Computed values

wurtzite Al0.75Sc0.25N with 8.33% Lu on the cation sublattice, stress-free, Al32Sc12Lu4N48 SQS supercell, one configuration
functional: LDA
longitudinal wave velocity along the c axis at constant electric displacement: 7.90 km/s

wurtzite AlN with In on 16.7% of the cation sites, with the dopants filling whole columns along c, stress-free, Al40In8N48 cell
functional: GGA-PBEsol
longitudinal wave velocity along the c axis at constant electric displacement: 9.32 km/s

Mg,O-codoped wurtzite GaN with 8.33% of the cation sites occupied by Mg and 8.33% of the anion sites by O, stress-free, Ga44Mg4N44O4 SQS supercell, one configuration
functional: HSE
remark: not checked against measurements
longitudinal wave velocity along the c axis at constant electric displacement: 8.02 km/s

wurtzite Al0.75Sc0.25N with La on 8.33% of the cation sites, (0001) film at -2% biaxial strain, one quasi-random Al32Sc12La4N48 cell
functional: r²SCAN
remark: not checked against measurements
longitudinal wave velocity along the c axis at constant electric displacement: 8.61 km/s

wurtzite AlN with 41.7% Lu on the cation sublattice, stress-free, Al28Lu20N48 SQS supercell, one configuration
functional: LDA
longitudinal wave velocity along the c axis at constant electric displacement: 5.88 km/s

lithium- and tantalum-codoped wurtzite GaN, with 8.33% and 8.33% of cation sites occupied, respectively, stress-free, Ga40Li4Ta4N48 SQS supercell, one configuration
functional: LDA
remark: not checked against measurements
longitudinal wave velocity along the c axis at constant electric displacement: 6.78 km/s

wurtzite Al0.67Sc0.33N with La on 16.7% of the cation sites, (0001) film at +3% biaxial strain, one quasi-random Al24Sc16La8N48 cell
functional: LDA
remark: not checked against measurements
longitudinal wave velocity along the c axis at constant electric displacement: 6.97 km/s

wurtzite BeO with 8.33% Zn on the cation sublattice, stress-free, Be44Zn4O48 SQS supercell, one configuration
functional: r²SCAN
remark: not checked against measurements
longitudinal wave velocity along the c axis at constant electric displacement: 11.48 km/s

wurtzite-structure AlN alloyed with Sc at 16.7% cation-site occupancy, Sc atoms filling entire columns along c, fully relaxed Al40Sc8N48 supercell
functional: HSE
longitudinal wave velocity along the c axis at constant electric displacement: 10.06 km/s

wurtzite Al0.67Sc0.33N with 16.7% Lu on the cation sublattice, stress-free, Al24Sc16Lu8N48 SQS supercell, one configuration
functional: GGA-PBEsol
longitudinal wave velocity along the c axis at constant electric displacement: 6.62 km/s

zinc- and hafnium-codoped wurtzite AlN, with 16.7% and 16.7% of cation sites occupied, respectively, stress-free, Al32Zn8Hf8N48 SQS supercell, one configuration
functional: LDA
longitudinal wave velocity along the c axis at constant electric displacement: 7.42 km/s

wurtzite AlN with Ca on 8.33% of the cation sites and Si on 8.33% of the cation sites, (0001) film at -2% biaxial strain, one quasi-random Al40Ca4Si4N48 cell
functional: GGA-PBEsol
remark: not checked against measurements
longitudinal wave velocity along the c axis at constant electric displacement: 10.57 km/s

wurtzite Al0.67Sc0.33N with Mg on 6.25% of the cation sites and compensating vacancies on 2.08% of the N sites, stress-free, one quasi-random Al29Sc16Mg3N47 cell
functional: r²SCAN
longitudinal wave velocity along the c axis at constant electric displacement: 8.54 km/s

wurtzite AlN with 8.33% In on the cation sublattice, stress-free, Al44In4N48 SQS supercell, one configuration
functional: LDA
longitudinal wave velocity along the c axis at constant electric displacement: 10.14 km/s

defective WZ Al0.67Sc0.33N ([V_cation] = 2.08% of cation sites, [V_N] = 2.08% of N sites, mutually compensating), stress-free, Al31Sc16N47 SQS supercell, one configuration
functional: HSE
longitudinal wave velocity along the c axis at constant electric displacement: 8.46 km/s

wurtzite AlN with Y on 25% of the cation sites, with the dopants filling whole columns along c, stress-free, Al36Y12N48 cell
functional: HSE
longitudinal wave velocity along the c axis at constant electric displacement: 8.92 km/s